{"formula": "AgGa5Al2", "sg": "#1", "xc": "r²SCAN", "reflectance at a wavelength of 450 nm [%]": 82, "reflectance at a wavelength of 550 nm [%]": 81, "reflectance at a wavelength of 633 nm [%]": 80, "reflectance at a wavelength of 650 nm [%]": 80}
{"formula": "YbAg2Se2", "sg": "P-3m1", "xc": "r²SCAN", "reflectance at a wavelength of 450 nm [%]": 26, "reflectance at a wavelength of 550 nm [%]": 26, "reflectance at a wavelength of 633 nm [%]": 22, "reflectance at a wavelength of 650 nm [%]": 21}
{"formula": "SrPd12B6", "sg": "#166", "xc": "r²SCAN", "reflectance at a wavelength of 450 nm [%]": 49, "reflectance at a wavelength of 550 nm [%]": 52, "reflectance at a wavelength of 633 nm [%]": 53, "reflectance at a wavelength of 650 nm [%]": 53}
{"formula": "Mg8AgIn2", "sg": "#123", "xc": "r²SCAN", "reflectance at a wavelength of 450 nm [%]": 84, "reflectance at a wavelength of 550 nm [%]": 83, "reflectance at a wavelength of 633 nm [%]": 83, "reflectance at a wavelength of 650 nm [%]": 83}